DFT results

At the GGA-PBEsol level, SrMgCdSi2 (P42/mmc) shows a mean atomic volume of 22 Å3/atom.
According to r2SCAN meta-GGA, Zn2LaBiO6 (R-3) (+5.4% shear strain between [11-20] and [1-100]) has a calculated direct band gap of 2.106 eV.
At the PET-OMat-S (machine-learned potential) level, CoW2Ta (Fm-3m) (remark: not the ground state) shows a min. optical phonon freq. at Γ (imag. as negative) of 123.1 cm-1.
According to GGA-PBEsol, AlZnNSe (R3m) has a c44 of 35.77 GPa, a Poisson's ratio νH in the Hill approximation of 0.304, a longitudinal sound velocity vl (polycrystalline) of 5.942 km s⁻¹, a shear sound speed (polycrystalline) of 3.153 km s⁻¹ and an elastic-constant Debye temperature TD of 421.2 K.
At the GGA-PBEsol level, Zr3Ru2Cu (Cmmm) shows a mean atomic volume of 17 Å3/atom.
At the GGA-PBEsol level, RhFe4Cr (F-43m) (+1.5% biaxial strain in the (001) plane) (remark: doubtful) shows a net spin moment of 0.9 μ_B/atom.
At the r2SCAN meta-GGA level, Ga2ZnS4 (Fd-3m) shows an electron effective mass of 0.41 m_e.
According to SevenNet-l3i5 (machine-learned potential), FeCo4Ni8 (C2/m) (at 4 GPa) has a mean atomic volume of 11 Å3/atom.
According to rev-vdW-DF2, Pb2TeSe6 (P-31m) (remark: without LO-TO splitting) has a highest phonon wavenumber at q = 0 (without LO–TO splitting) of 150 cm-1.
According to PET-OMAD-S (machine-learned potential), CdInSb (R3m) has a min. optical phonon freq. at Γ (imag. as negative) of 43.68 cm-1.
At the GGA-PBEsol level, Au2Ag2Pt (Cm) (on the lattice of PtCd2Ag2) shows a calculated energy gap of 0.0 eV.
At the HSE06 hybrid DFT level, PtPdNi3 (Imm2) shows a N(E) within ~0.2 eV of EF of 0.308 states/eV per atom, a spin polarisation near the Fermi level of -24.62 % and a largest single-site spin moment (m_max) of 1.134 μ_B.